{"compound": "copper germanate", "space_group": "C2/m", "method": "r2SCAN+U+rVV10", "maximum spin moment within an atomic sphere [Bohr magnetons]": 0.72}
{"compound": "MnSn2F6 (manganese tin fluoride)", "space_group": "C2/c", "method": "r2SCAN+U", "computed slope of E_g versus the natural logarithm of volume [eV]": 0.51, "computed dE_g^dir/d ln V [eV]": -0.58, "slope of ln(magnetic moment) vs. ln(volume)": 0.00}
{"compound": "intermetallic YNiZn", "space_group": "Pnma", "method": "r2SCAN meta-GGA", "modulus of rigidity (G) [GPa]": 31.3, "Young's modulus of elasticity [GPa]": 84.6, "Poisson's ratio": 0.35, "density [g/cm³]": 6.72, "modulus of hydrostatic compression [GPa]": 94.5, "Ranganathan–Ostoja-Starzewski anisotropy index": 0.99}
{"compound": "C5H6N4O3", "space_group": "P21/c", "method": "r2SCAN+rVV10", "average Bader volume per C atom [Å³]": 6.5, "average Bader volume per H atom [Å³]": 3.8, "average Bader volume per O atom [Å³]": 15.8, "average Bader volume per N atom [Å³]": 12.6}
{"compound": "Ba2ErNpS6", "space_group": "P21/c", "method": "r2SCAN+rVV10", "average QTAIM charge of Ba [e]": 1.53, "average QTAIM charge of Er [e]": 1.95, "average QTAIM charge of Np [e]": 2.06, "average QTAIM charge of S [e]": -1.18}
{"compound": "intermetallic TiNiAl", "space_group": "P-62m", "method": "r2SCAN meta-GGA", "Ti-site V_zz [×10²¹ V/m²]": 1.67, "asymmetry parameter of the electric field gradient at Ti": 0.54, "magnitude of the Ti quadrupole coupling constant [MHz]": 9.96, "highest Ti NQR frequency [MHz]": 2.07, "Al-site V_zz [×10²¹ V/m²]": 1.18, "asymmetry parameter of the electric field gradient at Al": 0.12}
{"compound": "Hf5Ge3", "space_group": "P63/mcm", "method": "r2SCAN meta-GGA", "average Bader volume per Hf atom [Å³]": 16.4, "average Bader volume per Ge atom [Å³]": 23.2}
{"compound": "Cr2FeRhN", "space_group": "Pmm2", "method": "r2SCAN meta-GGA", "elastic stiffness C11 [GPa]": 339, "elastic stiffness C12 [GPa]": 94.6, "elastic stiffness C13 [GPa]": 92.0, "elastic stiffness C22 [GPa]": 292, "elastic stiffness C23 [GPa]": 95.7, "elastic stiffness C33 [GPa]": 342}
{"compound": "intermetallic Fe2Pd8Au", "space_group": "C2/m", "method": "r2SCAN meta-GGA", "average Bader volume per Fe atom [Å³]": 10.5, "average Bader volume per Pd atom [Å³]": 15.5, "average Bader volume per Au atom [Å³]": 17.6}
{"compound": "Sr3Mn2TaO9", "space_group": "P-3m1", "method": "r2SCAN+U", "Mn spin moment magnitude (with SOC) [Bohr magnetons]": 2.99}
{"compound": "Sr2NiP2", "space_group": "C2/m", "method": "r2SCAN meta-GGA", "elastic stiffness C46 [GPa]": 0.8}
{"compound": "intermetallic Ag3Au4Ga", "space_group": "I4/mmm", "method": "r2SCAN meta-GGA", "average QTAIM charge of Ag [e]": 0.20, "average QTAIM charge of Au [e]": -0.30, "average QTAIM charge of Ga [e]": 0.63}
{"compound": "SrMg4Si2 (strontium magnesium silicide)", "space_group": "P42/mnm", "method": "r2SCAN meta-GGA", "unscreened Drude plasma frequency ħω_p [eV]": 3.03, "minimum unscreened ħω_p over polarizations [eV]": 2.70, "lowest-energy plasmon [eV]": 12.60, "solar energy absorption of an opaque layer [%]": 46, "T_lum (film thickness 10 nm) [%]": 19, "width of the energy range where the principal components of Re ε differ in sign [eV]": 0.00}
{"compound": "PbMo6Se8 Chevrel phase", "method": "r2SCAN meta-GGA", "imaginary part of the dielectric constant due to interband transitions at 3 eV": 15, "imaginary part of the dielectric constant due to interband transitions at 5 eV": 12}
{"compound": "YTi6Sn4", "space_group": "R-3m", "method": "r2SCAN meta-GGA", "computed energy gap including spin-orbit interaction [eV]": 0.00}
{"compound": "Ni1 O4 Sb1", "space_group": "Imma", "method": "r2SCAN+U shifted to the HSE06 gap", "computed E_onset − E_g [eV]": 0.35, "optical absorption edge at 10 μm⁻¹ (direct transitions only) [eV]": 2.72, "direct absorption coefficient at 589 nm [per μm]": 0.00, "ideal solar cell efficiency for a 0.5 μm thick absorber with direct absorption only [%]": 8.2}